Task: estimate the r2SCAN+rVV10 result for the P6₃/mmc Zr (0001)/Fm3̄m Li₂O (111) interface.
Answer: shortest distance across 2.74 Å and interface dipole 3.74 eV